Computed values

Ca6Fe2Sn7 (C2/m) by DFT (r2SCAN) -> electron occupation of the 3d subshell per iron atom 6.7, centroid of the occupied Fe 3d PDOS (EF = 0) -2.77 eV, electron occupation of the 5s subshell per tin atom 1.6, centroid of the occupied Sn 5s PDOS (EF = 0) -7.38 eV, electron occupation of the 5p subshell per tin atom 3.5, centroid of the occupied Sn 5p PDOS (EF = 0) -2.22 eV